ordered TiCuSiAs0.5P0.5 (No. 99) by AM05 => near-Fermi-level density of states (DOS, window half-width ≈ 0.2 eV) 0.295 states/eV per atom
Mg3Sn3S2Se4 (No. 164) by PET-OMAD-S (machine-learned potential) => incompressibility 60 GPa
Sc2ZnO4 (No. 160) by r2SCAN+D3(BJ) => cell volume per atom 12 Å³ per atom
CsI2 (No. 12) by DFT (LDA) => calculated band gap 1.5 eV